Simulation summary

Calculations on a Si dangling bond (backed by two Si and one Ge, a model of the Pb1 centre) with added Br near the interface of SiO2 on Si0.75Ge0.25(001) pseudomorphic to Si (within Si0.75Ge0.25, 1.0 Å from interface no. 1) with HISS (remark: one site in one model; the site was built around H, so may be tight; a lower structure may be missing; its depth differs with its charge; not checked against measurements) yield an energy of reaction for passivation, with the atomic chemical potential fixed by Br2 molecules and E_F at the centre of the Si0.75Ge0.25 band gap (negative if energy is released) of -1.17 eV and a passivation energy ΔE_pass with HBr as precursor and 1/2 H2 as by-product (negative = exothermic), E_F at midgap of Si0.75Ge0.25 of -0.60 eV.